PBEsol+DMFT run on Ni5Al (P-62m) finished: largest lasting moment of a d shell in the paramagnet = 0.187 μB, largest instantaneous moment of a d shell = 1.018 μB, mass enhancement of the quasiparticles = 1.845
PBEsol+DMFT run on Ti2MnFePt2Al2 (No. 115), cobalt substituting for iron, 1 in 4 finished: largest lasting moment of a d shell in the paramagnet = 1.075 μB, largest instantaneous moment of a d shell = 1.883 μB
PBEsol+DMFT run on chalcopyrite silver indium telluride, manganese substituting for silver, 1 in 8 finished: largest lasting moment of a d shell in the paramagnet = 4.789 μB, largest instantaneous moment of a d shell = 4.813 μB
PBEsol+DMFT run on TaMnIrRh (I-4m2), neutral Ir-on-Mn antisite, 32-atom cell finished: largest lasting moment of a d shell in the paramagnet = 3.413 μB, largest instantaneous moment of a d shell = 3.612 μB
PBEsol+DMFT run on NbSe2Cl2 (No. 2), molybdenum substituting for niobium, 1 in 6 finished: largest lasting moment of a d shell in the paramagnet = 1.025 μB, largest instantaneous moment of a d shell = 1.840 μB
PBEsol+DMFT run on WRu5, film with its surfaces parallel to the (10-10) planes, about 8 Å thick ({11-20} on the underlying hexagonal axes), with Ir for the outermost Ru finished: largest lasting moment of a d shell in the paramagnet = 0.110 μB, largest instantaneous moment of a d shell = 1.563 μB, mass enhancement of the quasiparticles = 1.077
PBEsol+DMFT run on Li2CoSnS4 (Pc), Ni substituting for Li (site 2 of 2), 1 in 8 finished: largest lasting moment of a d shell in the paramagnet = 2.786 μB, largest instantaneous moment of a d shell = 2.836 μB
PBEsol+DMFT run on TiFe2Al (No. 225) finished: largest lasting moment of a d shell in the paramagnet = 0.411 μB, largest instantaneous moment of a d shell = 1.718 μB